First-principles data

Mo(NH)(CO) adsorbate on the mixed molybdenum/nitrogen termination of beta-Mo$_2$N(001) by rev-vdW-DF2 → nearest surface N distance from adsorbate Mo 2.01 Å, minimum Mo(ads)-Mo(surf) bond distance 2.50 Å, nearest surface Mo distance from adsorbate C 2.31 Å, nearest surface Mo distance from adsorbate O 2.21 Å, nearest surface Mo distance from adsorbate N 2.19 Å, molybdenum–carbon bond length in the adsorbate 2.02 Å
gas-phase protolysis Pt(CH3)2(cod) + HCOOH → Pt(HCOO)(CH3)(cod) + CH4, cod: 1,5-cyclooctadiene by ωB97X-D3(BJ) → Pt-O distance (new bond, first product) 2.06 Å, Mayer bond order (MBO) of the newly formed Pt–O bond in the first product 0.59, partial atomic charge (Hirshfeld) on Pt in product 1 0.46 e, r_H–C (new bond in product 2) 1.10 Å, second-product Mayer bond order for the newly created H–C bond 1.00
CH-precovered Rh(111) (4.0 CH per nm²) with adsorbed CH$_2$CH, supercell area of 1.01 nm² by r2SCAN+rVV10//rev-vdW-DF2 (remark: the same calculation in rev-vdW-DF2 missed its lab check on clean surfaces; the slab's lower magnetic state isn't used) → formation energy with CH$_4$(g) and H$_2$(g) as reference states 1.78 eV, ΔE$_{ads}$ relative to the clean surface (positive = weaker adsorption) 0.19 eV
gaseous GaMe(NH2)2, name: diamido(methyl)gallium by r2SCAN-D4//ωB97X-D3(BJ) (remark: not checked against measurements; the ion is at best metastable) → adiabatic electron affinity E$_{ea}$ -0.18 eV, anion vertical detachment energy 0.37 eV
polar orthorhombic (Pca21) ZrO2 with Al on 6.25% of the cation sites, Ce on 3.12% of the cation sites and compensating vacancies on 1.56% of the O sites, stress-free, one quasi-random Zr29Al2CeO63 cell, uniform polarization reversal with oxygen crossing the cation planes, through Pbcm by DFT (PBEsol) (remark: not checked against measurements) → polarization reversal barrier 134.7 meV per formula unit, ΔE between final and initial polarization states, E$_{final}$ − E$_{initial}$, with dopants kept on their original sites 22.1 meV per formula unit, ferroelectric polarization P$_s$ along c, half of the total reversal 2P_s 76.8 μC/cm²
As1 In1 (F-43m, no. 216), under [111] uniaxial tensile stress by r2SCAN meta-GGA → transverse strain ε$_⊥$ orthogonal to [1-10] and the load under an applied tensile strain of 1% -0.2 %, transverse strain ε$_⊥$ orthogonal to [1-10] and the load under an applied tensile strain of 2.5% -0.5 %, transverse strain ε$_⊥$ orthogonal to [1-10] and the load under an applied tensile strain of 5% -1.0 %, transverse strain ε$_⊥$ orthogonal to [1-10] and the load under an applied tensile strain of 7.5% -1.4 %, transverse strain ε$_⊥$ orthogonal to [1-10] and the load under an applied tensile strain of 10% -1.7 %, transverse strain ε$_⊥$ orthogonal to [1-10] and the load under an applied tensile strain of 12.5% -1.9 %
Si(111)–SiO$_2$ interface, Si dangling bond (backed by three Si, a centre of the Pb family) (charge 0; spin moment 1 μB; 0.9 Å into the Si from the interface; nearest its centre are Si at 0.0 Å, Si at 2.3 Å and Si at 2.3 Å) in a stack by PBEsol on HSE06 geometries (remark: atoms' shifts narrowly missed their lab check; one small model of the interface) → initial-state shift in the 1s binding energy of one oxygen atom caused by the defect centered 3.9 Å away -0.02 eV, initial-state shift in the 2p binding energy of one silicon atom caused by the defect centered 4.1 Å away -0.02 eV
β-Si$_3$N$_4$(0001) surface with 6.0 NH$_2$ and 6.0 NH groups per nm², W atom (in C10H24N3W; bonded to 3 N, and to N of the surface) of the adsorbed product of the step N-H* + W(NtBu)2(NMe2)2 → N-W(NtBu)2(NMe2)* + HNMe2, surface coverage 0.67 nm⁻² by PBEsol ΔSCF on r2SCAN+rVV10 geometries (remark: its lab check passed, but had no case like this; its calibration, in a metal, may not carry over; the product may have lower forms; less sure for a transition metal in a compound) → W 4f7/2 XPS binding energy referred to the vacuum level of the surface before adsorption and calibrated to a single measured peak 37.03 eV
an isolated pair of neutral S and Lu atoms, lowest electronic state found, spin-unrestricted by scalar-relativistic r2SCAN → ⟨S²⟩ at 0.6 Å 0.75, ⟨S²⟩ at 0.7 Å 0.75, ⟨S²⟩ at 0.8 Å 0.75, ⟨S²⟩ at 0.9 Å 3.76, ⟨S²⟩ at 1 Å 3.76, ⟨S²⟩ at 1.1 Å 3.76
hexagonal La$_2$O$_3$ (P-3m1, no. 164), silver at an interstitial site by HSE06 hybrid DFT (remark: a lower state may be missing; less sure for a partly filled d or f shell; r2SCAN misplaces the host's 4f levels; the host's gap may be too narrow; this method missed its lab check) → transition level ε(3+/2+) measured from the VBM 0.52 eV, transition level ε(3+/2+) measured down from the CBM 4.75 eV, transition level ε(2+/1+) measured from the VBM 0.77 eV, transition level ε(2+/1+) measured down from the CBM 4.50 eV, transition level ε(1+/1−) measured from the VBM 3.99 eV, transition level ε(1+/1−) measured down from the CBM 1.28 eV
the gas-phase ligand exchange Ru(CH3)Cp(CO)2 + SiH2Cl2 → RuCpCl(CO)2 + SiH2ClCH3 by PBE0-D3(BJ)//ωB97X-D3(BJ) (remark: not checked against measurements) → H(products) − H(reactants) at 298 K -10.1 kJ mol⁻¹
AlN(10-10), with one NH2 on each top Al and one H on each top N, band of the antisymmetric N-H stretch of weakly hydrogen-bonded NH2 bonded to Al (2 modes per cell) at the reacting site before the step N-H* + SiMe3(NMe2) → N-SiMe3* + HNMe2, 0.9 nm² cell by rev-vdW-DF2 → intensity-weighted ⟨ν̃_harm⟩ 3444 1/cm
α-quartz SiO$_2$, complex formed by substitutional arsenic on the silicon site and a vacancy on the oxygen sublattice, total magnetic moment 1 μB for q = +2 and 0 μB for q = +1, metastable configuration at q = +1 by DD-r2SCAN (remark: it has rearranged away from the named sites; an unsure charge correction; such barriers missed their lab check, and real ones can be far lower) → classical hole capture barrier at charge +1 from the configuration coordinate diagram 0.46 eV, Marcus hole-capture barrier, q = +1 0.30 eV
perovskite SrHfO3, (001) film at -2% biaxial strain, space group P21/m, pseudocubic axes a ≤ b, single domain at 0 K and fixed strain by r2SCAN+rVV10 with PBEsol's Born charges and ε∞ (remark: not checked against measurements) → ΔD/(ε$_0$ ΔE) normal to the film between E = ±1 MV/cm 32.4, field-induced polarization perpendicular to the film at 1 MV/cm 2.78 μC/cm², energy-storage density W at 1 MV/cm normal to the film 1.38 J/cm³
amorphous In-Ga-Zn oxide (In:Ga:Zn = 4:2:3), In atom (with a share of the trapped electrons; neighbours O at 2.15, 2.19 and 2.35 Å; H at 2.09 Å; nearest metal In at 2.75 Å; 1.44 Å from the defect) at an O vacancy holding one H (charge -1; as H on metal; the missing O was bonded to 3 In; nearest metals In at 1.4 Å, In at 2.1 Å, In at 2.3 Å, Zn at 2.9 Å and Zn at 3.3 Å) by r2SCAN ΔSCF (remark: not checked against measurements; a learned potential made the glass; it may ionize in a larger cell; metals trap two of the electrons, and in HSE06 such forms are almost never as stable as charge +1; without the cell's charged background, about 0.2 eV higher per unit of positive charge) → In 3d XPS binding energy shift vs. the mean over In atoms in the defect-free film -0.20 eV
diamond cubic Si (Fd-3m), interstitial C next to interstitial O, in its lowest form at each charge by DD-r2SCAN → ΔV$_{rel}$ (q = +1, E$_F$ = E$_V$) 16.5 Å^3, defect relaxation volume in charge state +1 at E$_F$ = E$_{CBM}$ 13.8 Å^3, minimum dE_f/dε over defect orientations for biaxial tensile strain in the (001) plane, q = +1, E$_F$ at the VBM -217 meV/%, largest (most positive) strain derivative of the formation energy among defect orientations, (001) biaxial tension, charge state +1, Fermi level at the valence band maximum 47 meV/%, rate of change of the formation energy with uniaxial-stress tensile strain along [110], q = +1, Fermi energy at the valence band edge, lowest value over orientations -159 meV/%, maximum strain derivative of the defect formation energy over orientations, uniaxial tension along [110], charge state +1, Fermi level at the VBM 51 meV/%